First-principles data

*CH$_{2}$C(O)O → *CHC(O)O + *H over Rh(211) was studied in harmonic transition-state theory on RPBE//rev-vdW-DF2, where its log₁₀ of the forward rate constant k$_{f}$ (s⁻¹) at 200 °C equals 4.9, its log₁₀ of the forward rate constant k$_{f}$ (s⁻¹) at 300 °C equals 6.3, its log₁₀ of the forward rate constant k$_{f}$ (s⁻¹) at 400 °C equals 7.4 and its log10 of the reverse reaction rate per site in s⁻¹ at unit coverages and 300 °C equals 6.8. Cl in place of one Ti atom 2.2 Å below the Ti(0001) surface (Cl relaxes off the site) was studied in rev-vdW-DF2 (remark: this method missed its lab check on pure metals; magnetic, but relaxed without spin; a whole plane shifted sideways, so it may depend on the slab's size; metastable, as a structure with a displaced host atom lies lower), where its formation energy of substitutional Cl on the Ti site relative to HCl(g) − 1/2 H$_{2}$(g) and Ti(s) equals 0.70 eV. Within DFT (PBEsol), the band of the N-H stretch of NH bonded to Hf and Si (one mode per cell) at the reacting site after the step N-H* + Hf(NEtMe)4 → N-Hf(NEtMe)3* + HNEtMe on α-cristobalite SiO$_{2}$(101) surface with 4.9 NH$_{2}$/nm² (1.6 nm² supercell) (remark: not checked against measurements; one of several forms of this termination; the product may have lower forms; rough, from few k-points) is found to have an integrated IR absorption intensity per cell, summed over both in-plane polarisations of 11 km/mol. Hf in place of one Pd atom 3.9 Å below the Pd(100) surface was studied in rev-vdW-DF2, where its signed vertical distance of Hf above the clean slab's top atoms equals -3.85 Å, its off-center displacement of Hf equals 0.03 Å, its distance between Hf and the closest Pd atom equals 2.75 Å, its Bader effective charge of Hf equals 1.69 e and its maximum host-atom displacement equals 0.08 Å. Within r2SCAN + SOC + Boltzmann transport with a constant mean free path, ZrCu2Cd (Fm-3m) (r2SCAN structure) (remark: the same calculation in r2SCAN missed its lab check) is found to have an apparent Hall density at T = 295 K based on the magnitude of the average R$_{H}$ of 1.66 ×10²² cm⁻³ and a μ$_{H}$(295 K) per nm of mean free path of 2.37 cm² V⁻¹ s⁻¹. Within ωB97M-V//ωB97X-D3(BJ), the gas-phase dissociative ionization e⁻ + SiEt(OMe)3 → SiEt(OMe)2 + OCH3⁺ (rearranged) + 2 e⁻ (remark: not checked against measurements) is found to have a thermodynamic threshold energy at 0 K of 12.44 eV. Within PBEsol on HSE06 geometries, B on Si's site in 3C-SiC (F-43m) (3C polytype, charge 0, spin 1/2, about C3v symmetry, nucleus: Si with 4 C at 1.88 to 1.91 Å, 4.9 Å from the atom with the most spin, mean of 3 alike) is found to have a net spin within the atom's Voronoi cell of 0.010 electrons. Within RPBE ΔSCF on r2SCAN+rVV10 geometries, a surface Ru atom (bonded to 9 Ru, and to 2 C of the adsorbate; level with the adsorbate-free surface's top heavy atom; one of 2 alike) beside intact adsorbed Ru(EtCp)2 on clean Ru(0001) (surface coverage 0.99 nm⁻²) (remark: its lab check passed, but had no case like this; at best metastable, as a reacted form is lower) is found to have a Ru 3d5/2 binding energy (referenced to the Fermi level, calibrated to one measured line) of 279.72 eV and a binding energy offset of the ruthenium 3d5/2 photoemission peak from the substrate's own peak of -0.28 eV. Within HSE06 (partly with r2SCAN force constants) + T-matrix and Boltzmann transport, an As dopant on an O site in baddeleyite-type HfO$_{2}$ (threefold-coordinated O site, charge state -1, As displaced off-site on relaxation, free-carrier scattering neglected, defect concentration 1×10²⁰ cm⁻³) (remark: the same calculation in r2SCAN missed its lab check on dopants that give free carriers; the defect's scattering is probably a little low; the host's anharmonic force constants fit less well than usual) is found to have a mean phonon-defect scattering rate at 1.5 THz (force-constant perturbation only) of 9.2 ns⁻¹, a mean phonon-defect scattering rate at 2 THz (force-constant perturbation only) of 65 ns⁻¹, a mean phonon-defect scattering rate at 3 THz (force-constant perturbation only) of 97 ns⁻¹, a mean phonon-defect scattering rate at 4 THz (force-constant perturbation only) of 92 ns⁻¹, a mean phonon-defect scattering rate at 6 THz (force-constant perturbation only) of 140 ns⁻¹ and a mean phonon-defect scattering rate at 8 THz (force-constant perturbation only) of 140 ns⁻¹. Within r2SCAN meta-GGA, a Ga atom (neighbours O at 1.84, 1.86 and 1.89 Å; H at 1.65 Å; nearest metal Zn at 2.86 Å; 1.65 Å from the defect) at an O vacancy holding two H (charge 0; as two H on metals; the missing O was bonded to 1 In and 2 Ga; nearest metals Ga at 1.6 Å, In at 2.2 Å, Ga at 2.5 Å, Zn at 2.9 Å and Ga at 3.6 Å) in underdense amorphous InGaZnO$_{4}$ of density 5.53 g/cm³ (remark: such values missed their lab check; a learned potential made the glass) is found to have a quadrupole interaction constant C_Q of the ⁷¹Ga nucleus of -9.3 MHz and a η$_{Q}$ of 0.65. H atom transfer from adsorbed CH$_{2}$NH to the Al-terminated Al$_{3}$Ta(110) surface, leaving CH$_{2}$N* was studied in RPBE//rev-vdW-DF2 (remark: not checked against measurements), where its reaction energy E$_{rxn}$, non-interacting separate adsorbates equals 0.28 eV. the Al vacancy on Al/Mo-terminated A15 Mo3Al(100) (most stable bulk-truncated termination) was studied in RPBE + transition-state theory with r2SCAN vibrations (remark: the same calculation in r2SCAN missed its lab check on pure metals' adatoms; a lower path may exist; this ideal face wouldn't be stable in equilibrium), where its log10 of the defect diffusion coefficient in cm²/s at 300 °C along the slower of two orthogonal surface directions equals -29.4, its log₁₀(δD_s in cm³/s) at 100 °C (slower of two orthogonal surface directions, stoichiometric crystal) equals -81.7, its log₁₀(δD_s in cm³/s) at 300 °C (slower of two orthogonal surface directions, stoichiometric crystal) equals -55.8 and its log₁₀(δD_s in cm³/s) at 400 °C (slower of two orthogonal surface directions, stoichiometric crystal) equals -48.6. An As dopant on an O site in MgO (Fm$\bar{3}$m) (neutral charge state, 1 unpaired electron, defect concentration 1 × 10²⁰ cm⁻³) was studied in r2SCAN + T-matrix and Boltzmann transport (remark: this method missed its lab check; leaves out scattering by the defect's spin or reorientation), where its κ$_{lat}$ at 300 K with boundary scattering (L = 20 nm) equals 14.0 W/(m K), its κ$_{lat}$ at 300 K with boundary scattering (L = 100 nm) equals 20.1 W/(m K) and its κ$_{lat}$ at 300 K with boundary scattering (L = 1000 nm) equals 26.0 W/(m K). an O vacancy near the interface of a-HfO$_{2}$ on ML WS$_{2}$ (site with bonds to 4 Hf in the amorphous HfO$_{2}$ layer, 5.2 Å from interface 1, E$_{F}$ at the top of the monolayer WS$_{2}$ valence band, with respect to O$_{2}$ molecules) was studied in HISS (remark: one site in one model; includes a wider rearrangement of the stack; not converged with the cell's size; a lower structure may be missing; not checked against measurements), where its E^f (q = +2) equals 0.00 eV. Within HSE06-D3//r2SCAN+rVV10, H$_{2}$S/m-WO$_{3}$(001) (clean surface) (intact molecule, surface coverage 0.92 nm^-2) (remark: not checked against measurements) is found to have an adsorption energy, negative when adsorption is favourable of -0.90 eV. an isolated Ge adatom on Co(0001) was studied in transition-state theory on r2SCAN+rVV10 with RPBE's prefactor (remark: this method missed its lab check on barriers; only a scale, as the barrier is under 3 kT), where its hop frequency per pathway in the easiest direction at 250 °C equals 8e+10 s⁻¹ and its hop frequency per pathway in the easiest direction at 400 °C equals 1.4e+11 s⁻¹. The reaction Ru(tmm)(CO)3 → Ru(tmm)(CO)2* + CO* (Ru(tmm)(CO)3 = tricarbonyl(trimethylenemethane)ruthenium) at a full inhibitor layer of 1-octanethiol (bound by OctSH → C8H17S* + ½ H2; 6.1 per nm²) on clean Cu(111) (1.48 nm² supercell, gas pressure 10 Pa) was studied in transition-state theory on optB88-vdW//r2SCAN+rVV10 (remark: not checked against measurements; a surface atom is drawn up, over an unknown barrier; an inhibitor lifts off the surface, over an unknown barrier; from a constrained structure, not a true saddle; includes a rearrangement of the surface; the inhibitors move aside, over an unknown barrier; with estimated vibrations), where its Arrhenius activation energy at 250 °C, relative to the adsorbed state equals 4.85 eV, its log10(k/s⁻¹) from the adsorbed state at 250 °C equals -33.7 and its log10 of the reactive uptake coefficient at 250 °C equals -48.0. Within r2SCAN meta-GGA, the fcc Rh(111) / D022 Al3Nb(112) junction (sequence from the lowest layer up, 13:3 near-coincidence of surface cells, strains within 2.4%, 21° rotation between one crystal's close-packed rows and the next's) (remark: this method missed its lab check; an idealized interface; it has moments that may be an artifact) is found to have an interfacial work of adhesion, Al$_{3}$Nb overlayer on Rh of 4.20 J/m2. Within r2SCAN meta-GGA, an O atom (bonded to 2 In and 2 Zn; 2.87 Å from the defect) at an O vacancy holding two H (charge 0; as two H on metals; the missing O was bonded to 4 In; nearest metals In at 2.3 Å, In at 2.6 Å, In at 2.6 Å, In at 2.8 Å and Zn at 3.0 Å) in amorphous In-Zn oxide (In:Zn = 1:2) (remark: such values missed their lab check; a learned potential made the glass; the sign means little, as η is near 1) is found to have an electric quadrupole coupling constant C_Q of the O-17 nucleus of -2.61 MHz and a η$_{Q}$ of 0.98. Within r2SCAN meta-GGA, an O atom (neighbours Zn at 1.95 Å (which has 3 O), Zn at 1.96 Å (4 O), Zn at 2.10 Å (4 O), Zn at 2.17 Å (5 O); 2.36 Å from the defect) at an O vacancy (charge +1; the missing O was bonded to 1 Ga and 2 Zn; nearest metals Zn at 1.5 Å, Zn at 1.8 Å, Ga at 2.9 Å, Zn at 3.0 Å and Zn at 3.5 Å) in amorphous Ga-Zn oxide (Ga:Zn = 1:5) (remark: not checked against measurements; a learned potential made the glass; it may ionize in a larger cell; this form is never the stable one in HSE06) is found to have an isotropic hyperfine interaction constant of the ¹⁷O nucleus of -65.4 MHz, a ¹⁷O HFC tensor principal value of least magnitude of -54.6 MHz, an intermediate-magnitude principal value of the ¹⁷O hyperfine tensor of -54.8 MHz and a largest-magnitude principal value of the ¹⁷O hyperfine tensor of -86.8 MHz. Within r2SCAN + SOC, rock salt YBi (crystal structure from r2SCAN) (remark: without dispersion, so weakly bound layers or chains may lie too far apart) is found to have a resistivity–mean free path product, constant-λ approximation of 60.0 ×10⁻¹⁶ Ω m². An unsupported (110) film with a thickness of 0.47 nm, made of Nb (Im$\bar{3}$m) (2 ML thick) was studied in PBEsol on rescaled r2SCAN geometries (remark: this method missed its lab check on elements' work functions), where its Φ equals 4.53 eV. Within r2SCAN+rVV10, Au adatom on free-standing 1H-WSe$_{2}$ monolayer with a W monovacancy (at the first-order saddle point of the penetration path) is found to have an atom height above the monolayer mid-plane of 0.37 Å, a Q$_{B}$(Au) of -0.02 e, a Hirshfeld moment on Au of 0.06 μB, a N↑ − N↓ of 1 μB, a r$_{min}$(Au–Se) of 2.53 Å and a r$_{min}$(Au–W) of 2.91 Å. The band of the Ge-Si stretch of SiH2 bonded to Ge and Si (mixed with the motion of the slab's own bonds; one mode per cell) at the reacting site after the step Si2H6(g) → Si2H5* + H* (at the two atoms of one dimer (bare Si and bare Ge)) on bare silicon (001) surface with a 2×1 reconstruction (2.4 nm² supercell) was studied in DFT (PBEsol) (remark: not checked against measurements; the product may have lower forms), where its IR intensity per cell with the field normal to the surface equals 0.1 km/mol.